Relaxed structures from a DFT study of Cl on C's site at the C core of the Frank partial of vacancy type in SiC (P63mc)

They can include metastable forms and reference structures, such as a clean host or a free molecule. Learned potentials proposed many of the starting structures, and made any amorphous part.

The defect in the dipole's cell (C359ClSi360, net moment 1 μB), relaxed in r2SCAN:
720
Lattice="15.9459 -19.0004 0.0069 16.0182 19.0004 0.1043 0 0 12.3107" pbc="T T T"
C 17.715 -11.634 0.033
C 15.935 -9.073 0.034
C 14.196 -6.489 0.037
C 5.396 4.865 0.03
Si 21.263 -10.877 0.055
C 21.251 -8.99 0.058
Si 19.472 -8.431 0.054
Si 24.797 -8.036 0.067
C 19.48 -6.543 0.068
Si 15.983 -5.929 0.058
Si 21.235 -5.862 0.074
C 16.033 -4.059 0.084
C 21.252 -3.997 0.09
Si 17.796 -3.437 0.097
Si 12.555 -3.335 0.062
C 17.878 -1.565 0.133
C 12.697 -1.509 0.115
Si 10.986 -0.863 0.126
Si 16.14 -0.935 0.131
Si 21.36 -0.914 0.143
C 8.993 2.907 0.12
C 14.295 3.41 0.133
C 19.493 3.419 0.142
Si 10.74 3.759 0.128
Si 21.248 3.986 0.141
Si 16.034 4.055 0.132
C 10.693 5.615 0.102
Si 7.122 5.755 0.071
C 21.275 5.846 0.105
C 16.011 5.928 0.112
Si 12.461 6.379 0.105
Si 17.77 6.566 0.11
C 7.126 7.663 0.068
C 12.469 8.257 0.09
C 17.767 8.458 0.092
Si 10.66 8.687 0.083
Si 15.99 9.075 0.09
C 10.662 10.567 0.067
C 11.047 0.923 0.191
C 16.132 0.93 0.163
Si 9.224 1.057 0.196
Si 14.397 1.55 0.163
Si 19.541 1.549 0.204
C 21.276 0.915 0.293
C 8.029 -3.45 1.429
C 25.258 0.46 1.352
C 16.78 -16.753 1.508
C 13.231 -14.039 1.519
Si 15.03 -13.489 1.536
C 9.731 -11.105 1.524
Si 13.285 -10.825 1.544
C 7.945 -8.404 1.507
Si 11.515 -8.152 1.535
C 11.52 -6.267 1.54
C 6.158 -5.715 1.499
Si 7.984 -5.325 1.486
C 2.616 -2.912 1.485
Si 4.444 -2.324 1.491
Si 24.229 -1.104 1.54
C 4.427 -0.357 1.549
Si 0.769 0.32 1.47
Si 27.182 0.529 1.493
Si 2.667 2.878 1.517
C 18.617 -14.196 1.551
Si 20.402 -13.503 1.568
C 15.04 -11.569 1.556
C 20.398 -11.576 1.584
Si 18.604 -10.99 1.575
C 18.596 -9.091 1.587
C 13.265 -8.932 1.554
C 23.923 -8.741 1.605
Si 16.828 -8.455 1.579
Si 22.116 -8.3 1.601
C 16.843 -6.566 1.596
C 22.116 -6.433 1.61
Si 18.609 -5.935 1.608
Si 13.341 -5.833 1.574
Si 23.864 -5.708 1.602
C 18.647 -4.062 1.631
C 13.398 -3.983 1.604
C 23.842 -3.889 1.599
Si 15.184 -3.417 1.625
Si 20.397 -3.403 1.636
Si 9.849 -3.048 1.561
Si 25.495 -2.977 1.596
C 29.102 -2.936 1.58
C 30.875 -0.308 1.567
C 6.329 2.355 1.605
C 27.362 2.519 1.578
Si 29.185 3.024 1.598
Si 8.037 3.328 1.647
Si 23.877 3.797 1.58
C 8.025 5.234 1.627
C 23.932 5.642 1.594
C 13.371 5.84 1.647
Si 25.753 5.998 1.611
Si 9.775 6.104 1.637
Si 15.125 6.534 1.647
Si 20.414 6.501 1.643
C 9.795 7.987 1.623
Si 7.98 8.382 1.608
C 15.122 8.42 1.631
C 20.415 8.381 1.627
Si 23.993 8.709 1.614
Si 13.328 8.941 1.627
Si 18.651 9.066 1.631
C 13.317 10.84 1.611
C 18.633 10.96 1.622
Si 11.509 11.3 1.605
Si 22.194 11.383 1.617
Si 16.851 11.627 1.613
C 11.492 13.214 1.594
C 16.83 13.549 1.601
Si 13.212 14.087 1.59
Si 18.624 14.161 1.599
Si 14.962 16.753 1.576
C 15.277 -1.553 1.662
C 20.494 -1.543 1.675
C 10.023 -1.218 1.692
Si 13.546 -0.918 1.669
Si 18.736 -0.937 1.676
C 13.561 0.925 1.701
C 18.7 0.927 1.732
Si 11.816 1.5 1.725
Si 16.964 1.561 1.702
C 11.677 3.319 1.673
C 16.898 3.437 1.673
C 22.092 3.357 1.684
Si 13.409 3.988 1.668
Si 18.643 4.052 1.677
C 18.64 5.927 1.652
C 8.828 -0.165 1.822
Si 22.17 1.512 1.87
Si 6.092 0.459 2.123
C 7.521 -0.733 2.26
Si 24.478 1.273 2.836
Si 7.227 -2.547 2.888
C 14.035 -16.693 3.031
Si 15.868 -16.098 3.049
C 8.843 -5.99 3.037
Si 5.317 -4.952 3.034
C 5.365 -2.986 3.016
C 1.643 -0.328 3.027
C 15.911 -14.171 3.073
Si 17.709 -13.551 3.092
Si 12.382 -13.301 3.06
C 17.715 -11.631 3.11
C 12.384 -11.387 3.079
Si 15.94 -10.968 3.099
Si 21.258 -10.873 3.133
Si 10.639 -10.577 3.066
C 15.934 -9.072 3.112
C 21.249 -8.987 3.136
C 10.605 -8.687 3.071
Si 14.177 -8.367 3.099
Si 19.47 -8.429 3.131
Si 24.797 -8.036 3.144
Si 8.852 -7.879 3.052
C 14.195 -6.488 3.114
C 19.479 -6.542 3.146
C 24.797 -6.166 3.141
Si 15.981 -5.928 3.135
Si 10.668 -5.588 3.086
Si 26.518 -5.268 3.139
C 10.716 -3.726 3.114
Si 22.99 -3.315 3.136
C 26.489 -3.339 3.133
Si 28.152 -2.335 3.113
C 23.157 -1.419 3.11
C 28.05 -0.272 3.057
Si 3.449 0.302 3.051
Si 29.946 0.354 3.101
C 3.557 2.253 3.075
Si 5.36 3.006 3.118
C 24.696 3.091 3.099
Si 26.542 3.322 3.125
C 5.358 4.931 3.12
C 26.6 5.244 3.148
Si 23.074 6.323 3.144
C 7.122 7.671 3.147
C 10.661 10.566 3.145
Si 14.17 11.551 3.147
C 14.139 13.491 3.133
C 19.529 13.505 3.138
Si 15.918 14.184 3.134
C 15.885 16.111 3.121
Si 17.702 16.746 3.124
Si 21.234 -5.863 3.151
C 16.031 -4.058 3.161
C 21.252 -3.997 3.167
Si 17.796 -3.437 3.173
Si 12.556 -3.343 3.15
C 17.876 -1.564 3.207
C 12.704 -1.518 3.217
Si 10.994 -0.887 3.239
Si 16.136 -0.935 3.205
Si 21.362 -0.914 3.22
C 16.127 0.929 3.234
Si 14.389 1.548 3.231
C 8.967 2.852 3.193
C 14.297 3.408 3.206
C 19.495 3.419 3.219
Si 10.725 3.741 3.202
Si 21.25 3.986 3.218
Si 16.034 4.054 3.207
C 10.683 5.603 3.18
Si 7.109 5.769 3.153
C 21.276 5.846 3.184
C 16.01 5.927 3.189
Si 12.455 6.374 3.182
Si 17.77 6.566 3.188
C 23.075 8.195 3.152
C 12.465 8.253 3.168
C 17.765 8.457 3.172
Si 10.658 8.685 3.16
Si 21.318 8.943 3.164
Si 15.989 9.075 3.168
C 21.299 10.83 3.158
C 15.97 10.977 3.154
Si 19.536 11.58 3.152
C 11.02 0.904 3.279
Si 19.545 1.549 3.28
C 21.28 0.915 3.369
Si 9.191 0.987 3.35
C 25.256 0.46 4.43
Si 7.975 -5.242 4.548
C 8.011 -3.34 4.479
Si 6.04 0.468 4.452
C 16.762 -16.75 4.595
C 18.605 -14.185 4.638
C 13.231 -14.039 4.597
Si 15.03 -13.488 4.615
C 15.041 -11.569 4.634
C 9.73 -11.103 4.602
Si 13.286 -10.825 4.622
C 13.267 -8.932 4.633
C 7.943 -8.401 4.588
Si 11.517 -8.154 4.617
C 11.525 -6.273 4.626
C 6.167 -5.683 4.572
C 2.61 -2.904 4.555
Si 4.431 -2.286 4.558
Si 24.228 -1.104 4.618
C 4.317 -0.348 4.602
Si 0.74 0.325 4.569
Si 27.18 0.529 4.572
Si 2.639 2.893 4.613
Si 20.385 -13.478 4.666
C 20.391 -11.56 4.672
Si 18.599 -10.984 4.657
C 18.593 -9.087 4.665
C 23.922 -8.738 4.683
Si 16.826 -8.452 4.657
Si 22.115 -8.299 4.679
C 16.842 -6.564 4.673
C 22.115 -6.432 4.688
Si 18.608 -5.934 4.686
Si 13.343 -5.835 4.656
Si 23.863 -5.708 4.68
C 18.647 -4.062 4.707
C 13.404 -3.987 4.688
C 23.842 -3.889 4.676
Si 15.187 -3.418 4.704
Si 20.397 -3.403 4.713
Si 9.825 -3.02 4.653
Si 25.495 -2.977 4.674
C 29.099 -2.936 4.659
C 15.287 -1.554 4.743
C 30.861 -0.308 4.654
C 6.277 2.429 4.675
C 27.362 2.518 4.656
Si 29.184 3.024 4.677
Si 8.018 3.326 4.718
C 11.68 3.319 4.739
C 16.901 3.437 4.747
Si 23.877 3.797 4.658
Si 13.413 3.989 4.739
C 8.021 5.234 4.699
C 23.933 5.643 4.672
C 13.371 5.84 4.723
C 18.642 5.928 4.729
Si 25.754 5.999 4.689
Si 9.772 6.104 4.712
Si 15.125 6.535 4.724
Si 20.415 6.503 4.721
C 9.793 7.987 4.7
Si 7.979 8.386 4.685
C 15.121 8.421 4.709
C 20.415 8.384 4.705
Si 23.992 8.712 4.694
Si 13.327 8.941 4.703
Si 18.653 9.074 4.706
C 13.316 10.84 4.688
C 18.639 10.974 4.693
Si 11.508 11.3 4.682
Si 22.2 11.405 4.69
Si 16.854 11.631 4.689
C 11.491 13.214 4.672
C 16.835 13.552 4.675
Si 13.211 14.086 4.668
Si 18.631 14.174 4.674
Si 14.956 16.752 4.658
C 20.495 -1.544 4.75
C 9.948 -1.184 4.802
Si 13.562 -0.917 4.751
Si 18.737 -0.938 4.751
C 13.567 0.926 4.772
C 18.704 0.926 4.804
Si 11.82 1.503 4.796
Si 16.969 1.561 4.771
C 22.093 3.357 4.762
Si 18.645 4.053 4.753
Si 22.169 1.512 4.949
C 8.731 -0.061 4.988
C 7.25 -0.527 5.511
Si 7.165 -2.484 5.936
Si 24.477 1.273 5.915
C 14.031 -16.692 6.114
Si 15.863 -16.096 6.137
Si 12.381 -13.3 6.138
Si 10.637 -10.573 6.144
C 10.601 -8.682 6.15
Si 8.848 -7.858 6.123
C 8.837 -5.958 6.1
Si 5.312 -4.945 6.104
C 5.341 -2.995 6.076
C 1.655 -0.321 6.112
C 28.046 -0.272 6.138
Si 3.474 0.315 6.128
C 15.907 -14.17 6.156
Si 17.705 -13.548 6.178
C 17.713 -11.629 6.192
C 12.383 -11.386 6.157
Si 15.939 -10.967 6.179
Si 21.257 -10.868 6.217
C 15.934 -9.071 6.19
C 21.248 -8.984 6.216
Si 14.178 -8.367 6.178
Si 19.469 -8.427 6.21
Si 24.796 -8.035 6.222
C 14.197 -6.489 6.194
C 19.478 -6.541 6.224
C 24.797 -6.166 6.219
Si 15.982 -5.929 6.214
Si 21.234 -5.862 6.229
Si 10.666 -5.575 6.16
Si 26.517 -5.267 6.217
C 16.034 -4.059 6.24
C 21.252 -3.997 6.245
C 10.717 -3.71 6.19
Si 12.557 -3.337 6.226
Si 22.99 -3.315 6.214
C 26.488 -3.339 6.212
Si 28.15 -2.335 6.192
C 23.156 -1.419 6.187
Si 29.94 0.354 6.187
C 3.555 2.258 6.154
Si 5.362 2.993 6.193
C 24.696 3.091 6.177
Si 26.542 3.322 6.203
C 5.356 4.929 6.206
C 26.6 5.244 6.225
Si 7.106 5.773 6.227
Si 23.073 6.323 6.222
C 7.121 7.674 6.222
C 23.074 8.196 6.23
C 12.466 8.256 6.245
C 17.767 8.461 6.246
Si 10.658 8.687 6.236
Si 21.319 8.95 6.239
Si 15.991 9.078 6.244
C 10.661 10.567 6.222
C 21.302 10.842 6.23
C 15.972 10.98 6.229
Si 14.172 11.552 6.223
Si 19.536 11.585 6.228
C 14.142 13.492 6.209
C 19.527 13.507 6.214
Si 15.922 14.186 6.211
C 15.889 16.114 6.199
Si 17.708 16.753 6.203
Si 17.798 -3.437 6.251
C 17.883 -1.565 6.285
C 12.706 -1.511 6.287
Si 10.998 -0.866 6.308
Si 16.146 -0.936 6.282
Si 21.361 -0.914 6.297
C 16.143 0.929 6.303
Si 14.414 1.552 6.294
C 8.989 2.873 6.256
C 14.305 3.412 6.277
C 19.494 3.419 6.297
Si 10.739 3.752 6.27
Si 21.249 3.986 6.296
Si 16.04 4.057 6.281
C 10.689 5.61 6.252
C 21.276 5.846 6.261
C 16.014 5.93 6.264
Si 12.459 6.378 6.257
Si 17.772 6.569 6.263
C 11.048 0.923 6.355
C 21.277 0.915 6.447
Si 9.221 1.022 6.437
Si 19.543 1.549 6.357
Si 6.315 0.275 7.389
C 8.005 -3.306 7.543
C 25.255 0.46 7.509
C 6.167 -5.675 7.646
Si 7.972 -5.222 7.612
C 2.623 -2.899 7.632
Si 4.452 -2.296 7.614
C 4.477 -0.347 7.587
C 16.77 -16.75 7.678
C 18.61 -14.19 7.72
C 13.229 -14.038 7.676
Si 15.028 -13.488 7.696
Si 20.394 -13.491 7.749
C 15.039 -11.568 7.713
C 9.729 -11.103 7.679
Si 18.601 -10.986 7.738
Si 13.284 -10.823 7.701
C 18.594 -9.088 7.744
C 13.265 -8.931 7.711
Si 16.827 -8.453 7.735
C 7.943 -8.395 7.66
Si 11.515 -8.149 7.693
C 11.521 -6.265 7.703
Si 13.342 -5.832 7.733
Si 9.829 -3 7.722
C 29.101 -2.935 7.736
Si 24.228 -1.104 7.696
C 30.867 -0.307 7.734
Si 0.756 0.323 7.651
Si 27.179 0.529 7.652
C 6.347 2.322 7.678
C 27.361 2.519 7.735
Si 2.653 2.884 7.696
Si 23.876 3.796 7.736
C 23.932 5.642 7.749
C 11.492 13.215 7.749
Si 13.212 14.088 7.745
Si 14.961 16.754 7.737
C 20.394 -11.567 7.755
C 23.922 -8.739 7.761
Si 22.116 -8.298 7.758
C 16.844 -6.565 7.751
C 22.115 -6.431 7.766
Si 18.609 -5.934 7.765
Si 23.863 -5.708 7.759
C 18.648 -4.062 7.786
C 13.401 -3.983 7.765
C 23.841 -3.888 7.755
Si 15.188 -3.418 7.782
Si 20.398 -3.403 7.791
Si 25.495 -2.976 7.752
C 15.295 -1.556 7.817
C 20.495 -1.544 7.829
Si 13.573 -0.914 7.821
Si 18.738 -0.938 7.83
C 13.616 0.928 7.831
Si 11.895 1.523 7.84
Si 29.182 3.025 7.758
Si 8.049 3.345 7.767
C 11.703 3.336 7.805
C 16.898 3.437 7.826
C 22.091 3.357 7.84
Si 13.428 3.999 7.812
Si 18.643 4.053 7.831
C 8.025 5.245 7.766
C 13.38 5.849 7.798
C 18.641 5.928 7.805
Si 25.753 5.999 7.766
Si 9.779 6.111 7.785
Si 15.131 6.539 7.799
Si 20.414 6.503 7.796
C 9.795 7.992 7.776
Si 7.979 8.386 7.763
C 15.124 8.424 7.785
C 20.415 8.385 7.779
Si 23.992 8.715 7.768
Si 13.33 8.945 7.78
Si 18.653 9.074 7.781
C 13.317 10.843 7.764
C 18.639 10.973 7.768
Si 11.509 11.301 7.759
Si 22.202 11.411 7.765
Si 16.855 11.632 7.765
C 16.838 13.555 7.752
Si 18.636 14.175 7.751
C 9.994 -1.169 7.869
C 18.701 0.926 7.884
Si 16.966 1.561 7.852
Si 22.167 1.512 8.027
C 8.822 -0.055 8.073
C 7.382 -0.549 8.661
Si 7.178 -2.512 9.034
Si 24.475 1.274 8.993
C 14.035 -16.692 9.192
Si 15.869 -16.098 9.215
C 15.909 -14.171 9.235
Si 12.379 -13.3 9.216
C 12.382 -11.386 9.235
Si 10.636 -10.575 9.221
C 10.601 -8.683 9.225
Si 8.849 -7.864 9.194
C 8.838 -5.964 9.165
Si 10.663 -5.567 9.237
Si 5.312 -4.952 9.181
C 5.351 -3.001 9.151
C 1.71 -0.325 9.164
C 28.05 -0.272 9.217
Si 3.592 0.289 9.191
C 3.601 2.235 9.223
Si 5.421 2.905 9.239
Si 17.709 -13.553 9.256
C 17.713 -11.632 9.27
Si 15.94 -10.968 9.257
Si 21.261 -10.873 9.294
C 15.934 -9.072 9.268
C 21.251 -8.987 9.294
Si 14.178 -8.367 9.255
Si 19.471 -8.429 9.288
Si 24.797 -8.036 9.3
C 14.198 -6.489 9.27
C 19.48 -6.542 9.302
C 24.798 -6.166 9.297
Si 15.983 -5.929 9.291
Si 21.234 -5.862 9.307
Si 26.519 -5.267 9.295
C 16.035 -4.06 9.318
C 21.252 -3.997 9.323
C 10.703 -3.696 9.27
Si 17.798 -3.437 9.329
Si 12.554 -3.333 9.304
Si 22.99 -3.315 9.292
C 26.489 -3.338 9.289
Si 28.153 -2.334 9.27
C 23.156 -1.419 9.266
Si 29.95 0.354 9.265
C 9.039 2.945 9.305
C 24.695 3.091 9.255
Si 26.541 3.322 9.281
Si 10.772 3.783 9.338
C 5.388 4.878 9.269
C 26.599 5.244 9.303
C 10.705 5.63 9.328
Si 7.118 5.764 9.303
C 21.275 5.846 9.338
C 16.012 5.929 9.343
Si 23.073 6.323 9.298
Si 12.469 6.387 9.334
Si 17.771 6.567 9.34
C 7.124 7.668 9.3
C 23.074 8.196 9.304
C 12.471 8.262 9.322
C 17.766 8.457 9.321
Si 10.661 8.689 9.314
Si 21.318 8.946 9.313
Si 15.991 9.077 9.321
C 10.662 10.568 9.299
C 21.3 10.835 9.303
C 15.97 10.979 9.305
Si 14.172 11.553 9.301
Si 19.535 11.58 9.305
C 14.142 13.493 9.286
C 19.527 13.502 9.293
Si 15.922 14.187 9.287
C 15.897 16.115 9.275
Si 17.723 16.752 9.28
C 17.882 -1.565 9.364
C 12.724 -1.512 9.363
Si 16.145 -0.935 9.362
Si 21.36 -0.914 9.376
Si 11.026 -0.85 9.373
C 11.179 0.937 9.384
C 16.138 0.929 9.39
Si 9.414 1.155 9.417
Si 19.54 1.549 9.437
Si 14.405 1.552 9.385
C 14.298 3.412 9.361
C 19.492 3.419 9.375
Si 21.248 3.986 9.373
Si 16.036 4.056 9.363
C 21.276 0.915 9.526
Si 6.938 0.343 10.379
C 7.992 -3.368 10.635
C 25.256 0.46 10.586
C 16.788 -16.754 10.748
C 7.944 -8.402 10.735
C 6.158 -5.705 10.725
Si 7.976 -5.284 10.687
C 2.619 -2.923 10.712
Si 4.449 -2.309 10.693
C 4.479 -0.394 10.676
Si 0.798 0.319 10.714
Si 27.18 0.529 10.728
C 18.62 -14.201 10.79
C 13.229 -14.038 10.753
Si 15.028 -13.488 10.771
Si 20.411 -13.519 10.813
C 15.039 -11.569 10.79
C 20.401 -11.585 10.825
C 9.73 -11.105 10.756
Si 18.607 -10.994 10.812
Si 13.284 -10.824 10.778
C 18.597 -9.093 10.821
C 13.265 -8.932 10.788
C 23.924 -8.741 10.838
Si 16.829 -8.456 10.812
Si 22.117 -8.299 10.835
Si 11.515 -8.152 10.768
C 16.844 -6.567 10.829
C 22.117 -6.432 10.844
C 11.522 -6.269 10.773
Si 18.61 -5.935 10.842
Si 13.343 -5.833 10.808
Si 23.864 -5.708 10.836
C 13.403 -3.985 10.838
C 23.842 -3.888 10.832
Si 9.802 -2.971 10.795
Si 25.495 -2.976 10.83
C 29.105 -2.934 10.813
Si 24.228 -1.104 10.774
C 30.89 -0.307 10.806
C 6.452 2.31 10.752
C 27.361 2.519 10.812
Si 2.678 2.871 10.76
Si 29.183 3.025 10.834
Si 23.876 3.797 10.813
C 8.045 5.25 10.847
C 23.931 5.642 10.826
Si 25.753 5.998 10.843
Si 7.982 8.382 10.841
Si 23.992 8.71 10.844
C 13.318 10.843 10.843
C 18.633 10.96 10.841
Si 11.51 11.301 10.837
Si 22.196 11.389 10.841
Si 16.851 11.627 10.842
C 11.493 13.215 10.827
C 16.83 13.546 10.827
Si 13.214 14.088 10.823
Si 18.624 14.16 10.828
Si 14.968 16.754 10.812
C 18.647 -4.062 10.864
Si 15.188 -3.418 10.858
Si 20.397 -3.403 10.869
C 15.294 -1.555 10.897
C 20.494 -1.543 10.908
C 9.923 -1.104 10.889
Si 13.572 -0.913 10.902
Si 18.736 -0.937 10.91
C 8.86 0.227 10.896
C 13.594 0.929 10.936
Si 16.963 1.561 10.935
C 11.684 3.332 10.901
Si 8.092 3.357 10.852
C 16.896 3.437 10.906
C 22.091 3.357 10.917
Si 13.417 3.994 10.899
Si 18.642 4.052 10.91
C 13.376 5.846 10.879
C 18.64 5.927 10.884
Si 9.788 6.114 10.865
Si 15.129 6.537 10.879
Si 20.414 6.501 10.874
C 9.799 7.993 10.855
C 15.124 8.422 10.863
C 20.415 8.382 10.856
Si 13.331 8.945 10.859
Si 18.651 9.066 10.857
C 18.699 0.927 10.965
Si 11.86 1.517 10.955
Si 22.167 1.512 11.104
Si 24.476 1.273 12.071
Si 7.121 -2.945 12.201
Cl 6.823 -0.847 12.19
Si 3.612 0.288 12.236
C 14.038 -16.692 12.264
Si 15.873 -16.099 12.282
C 15.911 -14.172 12.307
Si 17.712 -13.555 12.325
Si 12.38 -13.301 12.293
C 12.383 -11.387 12.312
Si 15.941 -10.969 12.333
Si 10.638 -10.578 12.298
C 10.604 -8.689 12.302
Si 14.178 -8.367 12.332
Si 8.852 -7.878 12.274
C 8.841 -5.987 12.25
Si 10.664 -5.577 12.303
Si 5.253 -5.048 12.267
C 10.711 -3.703 12.321
C 5.279 -3.148 12.251
Si 28.154 -2.334 12.346
C 23.156 -1.419 12.343
C 1.723 -0.329 12.256
C 28.053 -0.271 12.29
Si 29.953 0.354 12.334
C 3.613 2.23 12.291
Si 5.438 2.881 12.317
C 24.695 3.091 12.332
C 24.798 -6.167 12.374
Si 26.519 -5.267 12.372
Si 22.99 -3.315 12.369
C 26.49 -3.339 12.366
Si 26.541 3.322 12.358
C 26.599 5.244 12.38
Si 23.073 6.322 12.376
C 23.075 8.195 12.383
Si 21.317 8.941 12.393
C 21.295 10.828 12.385
C 15.971 10.977 12.386
Si 14.172 11.552 12.38
Si 19.515 11.552 12.384
C 14.142 13.492 12.365
C 19.483 13.453 12.372
Si 15.923 14.185 12.366
C 15.898 16.114 12.354
Si 17.726 16.749 12.354
